Mg$_{2}$HfV (P4/nmm) | DFT-r2SCAN | energy above the convex hull of competing phases 17 meV atom⁻¹ | DOS at E$_{F}$ 0.57 per eV per atom